1. GaCuIrTi (space group No. 216): LDA ΔEf -0.5 eV atom⁻¹
2. GeBi2S4 (space group R-3m): rVV10 ΔEf -0.5 eV atom⁻¹
3. Pb2SnCl6 (space group R-3m): rev-vdW-DF2 ΔEf -1.2 eV atom⁻¹
4. Li2HfZn2In (space group I4/mmm): PBEsol ΔEf -0.2 eV atom⁻¹
5. C11b Pd2Hf: HSE06 ΔEf -1.0 eV atom⁻¹
6. TlIn2RbSe4 (space group No. 187): PET-MAD-S 1.6 (machine-learned potential) ΔEf -0.9 eV atom⁻¹
7. CoFeCaP2 (space group No. 119): PBEsol ΔEf -1.0 eV atom⁻¹
8. Cu2Br3Cl (space group Pm): PBEsol+D3(BJ) (remark: doubtful: it includes the strain energy of another functional's geometry) ΔEf -0.5 eV atom⁻¹
9. Ge7Sb (space group No. 160): HSE06 ΔEf 0.3 eV atom⁻¹
10. SbNO (space group No. 145): MS1 ΔEf 0.0 eV atom⁻¹
11. ordered PdSi0.25Ge0.75 (space group No. 25): SevenNet-l3i5 (machine-learned potential) ΔEf 0.3 eV atom⁻¹
12. Al2Ru3Ta (space group No. 123): PBEsol ΔEf -0.7 eV atom⁻¹
13. In2CuPdAu2 (space group No. 5): MACE-MPA-0 (machine-learned potential) ΔEf -0.2 eV atom⁻¹
14. SnMoTi2 (space group No. 63): HSE06 ΔEf -0.4 eV atom⁻¹
15. AuKTe (space group No. 194): LDA ΔEf -0.6 eV atom⁻¹
16. Y2SeS2 (space group No. 15): PBEsol ΔEf -2.1 eV atom⁻¹
17. Li2AcGaSe3S (space group Cm): HSE06 ΔEf -1.5 eV atom⁻¹
18. ordered AlAs0.75Sb0.25 (space group No. 38): PBEsol ΔEf -0.3 eV atom⁻¹
19. Ga3InSb2As2 (space group No. 38): r2SCAN+D3(BJ) (remark: doubtful: it includes the strain energy of another functional's geometry) ΔEf -0.3 eV atom⁻¹
20. Sc6InYN8 (space group R3m): rev-vdW-DF2 (remark: doubtful: it includes the strain energy of another functional's geometry) ΔEf -1.8 eV atom⁻¹
21. RhIrW2 (space group No. 123): MS-PBEl ΔEf -0.3 eV atom⁻¹
22. VCsN2 (space group No. 227): vdW-DF3-opt2 ΔEf -1.0 eV atom⁻¹
23. Sn2AlZn3Y3La3 (space group No. 44): TM (remark: doubtful: it includes the strain energy of another functional's geometry) ΔEf -0.5 eV atom⁻¹
24. Al2MgSe4 (space group No. 121): GAM ΔEf -0.5 eV atom⁻¹
25. Pb2ZnBeP2As2 (space group No. 1): AM05 (remark: doubtful: it includes the strain energy of another functional's geometry) ΔEf 0.0 eV atom⁻¹
26. MgScPdSn (space group F-43m): BLYP ΔEf -0.6 eV atom⁻¹
27. Al3CdN (space group No. 221): TM ΔEf 0.1 eV atom⁻¹
28. Al2CuRh (space group No. 123): HSE06 ΔEf -0.8 eV atom⁻¹
29. TaRh (space group P4/nmm): MS-PBEl ΔEf -0.4 eV atom⁻¹
30. Ga4PAs2N (space group Amm2): PET-OMAD-S (machine-learned potential) ΔEf -0.2 eV atom⁻¹
31. AlAg2Y (space group No. 194): WC (remark: doubtful: it includes the strain energy of another functional's geometry) ΔEf -0.4 eV atom⁻¹
32. AlGaCdSc (space group No. 47): SevenNet-l3i5 (machine-learned potential) ΔEf -0.4 eV atom⁻¹